Task: estimate the r2SCAN meta-GGA result for polar o-phase HfO2 (Pca2_1) doped with Sc on 6.25% of cation sites, with 1.56% of the O sites vacant for charge compensation and a further 3.12% vacant uncompensated (σ = 0, one Hf30Sc2O61 SQS supercell, coherent polarization reversal with polar/spacer layer exchange) (remark: the same calculation in r2SCAN+rVV10 missed its lab check; real films switch at far lower fields).
Answer: theoretical intrinsic coercivity from the steepest slope of the polarization-reversal path, forward 15.4 MV/cm and ideal coercive field from the steepest point of the switching energy profile, backward 10.2 MV/cm

Task: estimate the DFT-LDA result for orthorhombic Pca2_1 ZrO2 with Y and Sc on 3.12% and 3.12% of the cation sites and compensating V_O on 1.56% of the O sites (σ = 0, Zr30YScO63 SQS (one configuration), homogeneous P reversal through Pbcm, O anions traversing the metal planes) (remark: the same calculation in r2SCAN+rVV10 missed its lab check; real films switch at far lower fields).
Answer: theoretical intrinsic coercivity from the steepest slope of the polarization-reversal path, forward 15.7 MV/cm and ideal coercive field from the steepest point of the switching energy profile, backward 14.9 MV/cm

Task: estimate the r²SCAN+rVV10 result for lanthanum-doped wurtzite AlN (8.33% of cation sites) ((0001) layer under equibiaxial strain of +1%, one Al44La4N48 special quasi-random cell, domain-wall-free polarity inversion through the h-BN-like layered structure) (remark: this method missed its lab check; real films switch at far lower fields).
Answer: theoretical intrinsic coercivity from the steepest slope of the polarization-reversal path, forward 32.4 MV/cm and ideal coercive field from the steepest point of the switching energy profile, backward 31.9 MV/cm

Task: estimate the r²SCAN+rVV10 result for wurtzite GaN with Sc on 33.3% of the cation sites ((0001) film at -1% biaxial strain, one quasi-random Ga32Sc16N48 cell, uniform polarization reversal through the layered hexagonal structure) (remark: this method missed its lab check; real films switch at far lower fields).
Answer: theoretical intrinsic coercivity from the steepest slope of the polarization-reversal path, forward 29.3 MV/cm and ideal coercive field from the steepest point of the switching energy profile, backward 29.3 MV/cm

Task: estimate the DFT (PBEsol) result for Hf-substituted wurtzite Al0.75Sc0.25N (cation-site fraction 12.5%) with compensating cation vacancies (cation-site fraction 4.17%) (fully relaxed, one Al28Sc12Hf6N48 SQS, uniform switching through the layered hexagonal (P6_3/mmc) structure) (remark: the same calculation in r2SCAN+rVV10 missed its lab check; real films switch at far lower fields).
Answer: theoretical intrinsic coercivity from the steepest slope of the polarization-reversal path, forward 5.6 MV/cm and ideal coercive field from the steepest point of the switching energy profile, backward 4.4 MV/cm

Q: What does r2SCAN meta-GGA give for Hf0.5Zr0.5O2:Mg (Pca2₁, 3.12% cation-site substitution, 1.56% of O sites vacant for charge balance) ((001) film, -1% biaxial strain, Zr16Hf15MgO63 SQS cell, homogeneous polarization switching via the tetragonal phase) (remark: the same calculation in r2SCAN+rVV10 missed its lab check; real films switch at far lower fields)?
A: The theoretical intrinsic coercivity from the steepest slope of the polarization-reversal path, forward is 11.3 MV/cm and the ideal coercive field from the steepest point of the switching energy profile, backward is 10.7 MV/cm.

Task: estimate the r²SCAN+rVV10 result for lutetium-doped wurtzite AlN (33.3% of cation sites) ((0001) layer under equibiaxial strain of -2%, one Al32Lu16N48 special quasi-random cell, domain-wall-free polarity inversion through the h-BN-like layered structure) (remark: this method missed its lab check; real films switch at far lower fields).
Answer: theoretical intrinsic coercivity from the steepest slope of the polarization-reversal path, forward 37.4 MV/cm and ideal coercive field from the steepest point of the switching energy profile, backward 37.6 MV/cm

Task: estimate the r²SCAN+rVV10 result for wurtzite AlN co-doped with Zn (33.3% of cation sites) and V (16.7% of cation sites) (fully relaxed, one Al24Zn16V8N48 SQS, uniform switching through the layered hexagonal (P6_3/mmc) structure) (remark: this method missed its lab check; real films switch at far lower fields).
Answer: theoretical intrinsic coercivity from the steepest slope of the polarization-reversal path, forward 19.8 MV/cm and ideal coercive field from the steepest point of the switching energy profile, backward 19.9 MV/cm

Q: What does DFT-LDA give for polar orthorhombic (Pca21) HfO2 with Y on 6.25% of the cation sites and Ta on 6.25% of the cation sites (stress-free, one quasi-random Hf28Y2Ta2O64 cell, uniform polarization reversal with the polar and spacer layers swapping roles) (remark: the same calculation in r2SCAN+rVV10 missed its lab check; another path to the same state is lower; real films switch at far lower fields)?
A: The theoretical intrinsic coercivity from the steepest slope of the polarization-reversal path, forward is 19.4 MV/cm and the ideal coercive field from the steepest point of the switching energy profile, backward is 19.4 MV/cm.

Task: estimate the r²SCAN+rVV10 result for scandium-doped wurtzite AlN (25% of cation sites) ((0001) layer under equibiaxial strain of +3%, one Al36Sc12N48 special quasi-random cell, domain-wall-free polarity inversion through the h-BN-like layered structure) (remark: this method missed its lab check; real films switch at far lower fields).
Answer: theoretical intrinsic coercivity from the steepest slope of the polarization-reversal path, forward 13.3 MV/cm and ideal coercive field from the steepest point of the switching energy profile, backward 12.8 MV/cm

Task: estimate the r²SCAN+rVV10 result for cadmium-doped wurtzite ZnO (41.7% of cation sites) (fully relaxed, one Zn28Cd20O48 SQS, uniform switching through the layered hexagonal (P6_3/mmc) structure) (remark: this method missed its lab check; real films switch at far lower fields).
Answer: theoretical intrinsic coercivity from the steepest slope of the polarization-reversal path, forward 12.3 MV/cm and ideal coercive field from the steepest point of the switching energy profile, backward 12.4 MV/cm

Q: What does r2SCAN meta-GGA give for the polar Pca2₁ phase of ZrO2 with 3.12 cat.% Ti (σ = 0, Zr31TiO64 SQS (one configuration), homogeneous P reversal through Pbcm, O anions traversing the metal planes) (remark: the same calculation in r2SCAN+rVV10 missed its lab check; real films switch at far lower fields)?
A: The theoretical intrinsic coercivity from the steepest slope of the polarization-reversal path, forward is 13.8 MV/cm and the ideal coercive field from the steepest point of the switching energy profile, backward is 13.8 MV/cm.

Q: What does r²SCAN+rVV10 give for polar orthorhombic (Pca21) HfO2 with Si on 6.25% of the cation sites, with the dopants filling adjacent cation planes in turn, normal to the polar phase's c axis (stress-free, Hf30Si2O64 cell, uniform polarization reversal with the polar and spacer layers swapping roles) (remark: this method missed its lab check; another path to the same state is lower; real films switch at far lower fields)?
A: The theoretical intrinsic coercivity from the steepest slope of the polarization-reversal path, forward is 13.6 MV/cm and the ideal coercive field from the steepest point of the switching energy profile, backward is 13.9 MV/cm.

Q: What does r²SCAN+rVV10 give for polar orthorhombic (Pca21) HfO2 with In on 3.12% of the cation sites and Ta on 3.12% of the cation sites (stress-free, one quasi-random Hf30InTaO64 cell, uniform polarization reversal with the polar and spacer layers swapping roles) (remark: this method missed its lab check; real films switch at far lower fields)?
A: The theoretical intrinsic coercivity from the steepest slope of the polarization-reversal path, forward is 15.7 MV/cm and the ideal coercive field from the steepest point of the switching energy profile, backward is 15.6 MV/cm.

Task: estimate the r²SCAN+rVV10 result for Si-substituted polar orthorhombic ZrO2 (6.25% of cation sites) with plane-by-plane dopant filling of adjacent cation planes normal to the Pca2_1 c axis (crossing pathway (O through the cation planes, via Pbcm), uniform ferroelectric switching in a Zr30Si2O64 supercell at zero stress) (remark: this method missed its lab check; real films switch at far lower fields).
Answer: theoretical intrinsic coercivity from the steepest slope of the polarization-reversal path, forward 15.9 MV/cm and ideal coercive field from the steepest point of the switching energy profile, backward 15.9 MV/cm

Task: estimate the r2SCAN meta-GGA result for polar Pca2₁ ZrO2 with anion-site N at 3.12% and charge-compensating O vacancies at 1.56% of the O sites (stress-free Zr32O61N2 supercell, uniform ferroelectric switching through the tetragonal phase) (remark: the same calculation in r2SCAN+rVV10 missed its lab check; real films switch at far lower fields).
Answer: theoretical intrinsic coercivity from the steepest slope of the polarization-reversal path, forward 9.0 MV/cm and ideal coercive field from the steepest point of the switching energy profile, backward 6.6 MV/cm

Task: estimate the r²SCAN+rVV10 result for orthorhombic Pca2_1 ZrO2 with La and Si on 6.25% and 3.12% of the cation sites and compensating V_O on 1.56% of the O sites (σ = 0, Zr29La2SiO63 SQS (one configuration), homogeneous P reversal through Pbcm, O anions traversing the metal planes) (remark: this method missed its lab check; real films switch at far lower fields).
Answer: theoretical intrinsic coercivity from the steepest slope of the polarization-reversal path, forward 17.8 MV/cm and ideal coercive field from the steepest point of the switching energy profile, backward 19.9 MV/cm

Task: estimate the DFT (PBEsol) result for HfO2 in the polar orthorhombic Pca2_1 phase ((101)-oriented layer strained biaxially by -1%, whole-crystal polarization flip by way of the tetragonal polymorph) (remark: the same calculation in r2SCAN+rVV10 missed its lab check; real films switch at far lower fields).
Answer: theoretical intrinsic coercivity from the steepest slope of the polarization-reversal path, forward 17.5 MV/cm and ideal coercive field from the steepest point of the switching energy profile, backward 17.7 MV/cm

Task: estimate the DFT-LDA result for indium-doped wurtzite AlN (33.3% of cation sites) ((0001) layer under equibiaxial strain of -2%, one Al32In16N48 special quasi-random cell, domain-wall-free polarity inversion through the h-BN-like layered structure) (remark: the same calculation in r2SCAN+rVV10 missed its lab check; real films switch at far lower fields).
Answer: theoretical intrinsic coercivity from the steepest slope of the polarization-reversal path, forward 53.9 MV/cm and ideal coercive field from the steepest point of the switching energy profile, backward 55.0 MV/cm

Q: What does r2SCAN meta-GGA give for orthorhombic Pca2_1 Hf0.5Zr0.5O2 doped with Sn on 6.25% of the cation sites, with uncompensated vacancies on 1.56% of the O sites (cell relaxed to zero stress, single Hf15Zr15Sn2O63 SQS, all units switched together via the tetragonal structure) (remark: the same calculation in r2SCAN+rVV10 missed its lab check; real films switch at far lower fields)?
A: The theoretical intrinsic coercivity from the steepest slope of the polarization-reversal path, forward is 11.5 MV/cm and the ideal coercive field from the steepest point of the switching energy profile, backward is 8.9 MV/cm.

Task: estimate the r²SCAN+rVV10 result for orthorhombic Pca2_1 ZrO2 with La and Ga on 3.12% and 3.12% of the cation sites and compensating V_O on 1.56% of the O sites (cell relaxed to zero stress, single Zr30LaGaO63 SQS, all units switched together via the tetragonal structure) (remark: this method missed its lab check; real films switch at far lower fields).
Answer: theoretical intrinsic coercivity from the steepest slope of the polarization-reversal path, forward 8.3 MV/cm and ideal coercive field from the steepest point of the switching energy profile, backward 5.6 MV/cm

Task: estimate the DFT (PBEsol) result for polar orthorhombic (Pca21) ZrO2 with Ge on 6.25% of the cation sites ((111) film at +2% biaxial strain, one quasi-random Zr30Ge2O64 cell, uniform polarization reversal with the polar and spacer layers swapping roles) (remark: the same calculation in r2SCAN+rVV10 missed its lab check; the polar phase is strongly distorted; real films switch at far lower fields).
Answer: theoretical intrinsic coercivity from the steepest slope of the polarization-reversal path, forward 3.7 MV/cm and ideal coercive field from the steepest point of the switching energy profile, backward 3.6 MV/cm

Task: estimate the r2SCAN meta-GGA result for yttrium-doped wurtzite GaN (33.3% of cation sites) ((0001) layer under equibiaxial strain of -2%, one Ga32Y16N48 special quasi-random cell, domain-wall-free polarity inversion through the h-BN-like layered structure) (remark: the same calculation in r2SCAN+rVV10 missed its lab check; real films switch at far lower fields).
Answer: theoretical intrinsic coercivity from the steepest slope of the polarization-reversal path, forward 33.1 MV/cm and ideal coercive field from the steepest point of the switching energy profile, backward 35.6 MV/cm

Q: What does DFT-LDA give for polar orthorhombic (Pca21) ZrO2 with Mg on 3.12% of the cation sites and compensating vacancies on 1.56% of the O sites ((001) film at 0% biaxial strain, one quasi-random Zr31MgO63 cell, uniform polarization reversal with the polar and spacer layers swapping roles) (remark: the same calculation in r2SCAN+rVV10 missed its lab check; real films switch at far lower fields)?
A: The theoretical intrinsic coercivity from the steepest slope of the polarization-reversal path, forward is 8.2 MV/cm and the ideal coercive field from the steepest point of the switching energy profile, backward is 6.3 MV/cm.